First-principles data

When gaseous FeBr is calculated with ωB97M(2)//PBE0-D3(BJ) (remark: a ground state's spin is unsure), the energy of the sextet relative to the quartet is 1.2 kJ/mol.
When gaseous RuI3 is calculated with r²SCAN-D4//PBE0-D3(BJ), the energy of the sextet relative to the quartet is 16.8 kJ/mol and the energy of the doublet relative to the quartet is 44.0 kJ/mol.